According to DFT-r2SCAN, L13 Pt3Cu has a λ of 0.288 and a mean free path le of conduction electrons at 300 K of 10.90 nm. According to DFT-PBEsol, YScIn2N4 (P-42m) has a polycrystalline P-wave velocity of 5.732 km/s, an aggregate shear-wave velocity VS of 2.611 km/s and an elastic Debye temperature θD of 349.9 K.